Calculated properties

Compound & Space group & Case & Method & Remark & Result \\
\hline
Ir4Co & - & (0001)-oriented slab, t_film ≈ 11 Å, surface ∥ parent {111}_cubic, outermost Ir → Pt & LDA+SOC & - & net magnetic moment 0.24 μB/atom \\
Sn2Ge3SiN8 & R3m & neutral Sn vacancy (4-fold site), 28-atom cell & vdW-DF2 & - & net spin moment of the cell 4 μB; largest spin moment on one atom 0.700 μB \\
LaCo2 & Fd-3m & rhodium at the cobalt position (Rh_Co), 6.25% Rh doping & HSE06 & - & density of states within about 0.4 eV of the Fermi level 0.476 states/eV per atom; spin polarisation near the Fermi level -20.61 %; net spin moment of the cell 11.63 μB; largest spin moment on one atom 1.382 μB \\
Sb2Se2Te & R3m & gold at the antimony position (Au_Sb) (next to 6 Se), substitution level 1/14 & PET-OMAD-S (machine-learned potential) & doubtful: it includes the strain energy of another functional's geometry & substitution energy 0.94 eV \\